DFT results

Formula  Symmetry  Case  Theory  D(E) averaged from about 0.4 eV below to about 0.4 eV above E_F [states/eV per atom]  Spin polarization near E_F [%]  M_tot per cell [μB]  Highest spin magnetic moment among all atomic sites [μB]
TiVSn₂Se₈  P1  As substitutional on Se (site 6 of 8), sublattice concentration 1/16  HSE06+D3(BJ)  0.272  19.29  2.744  1.810